Within transition-state theory on rev-vdW-DF2//r2SCAN+rVV10, (1,3-cyclohexadiene)(p-cymene)ruthenium adsorbed on a full inhibitor layer of bis(dimethylamino)dimethylsilane (bound by SiMe2(NMe2)2 → SiC4H12N* + C2H6N*; 1.1 per nm²) on clean (100)-oriented TiN surface (surface cell area 1.78 nm²) (remark: not checked against measurements; with estimated vibrations) is found to have a common logarithm of k_des in s⁻¹ for the molecularly adsorbed species leaving intact at 150 °C of 11.9.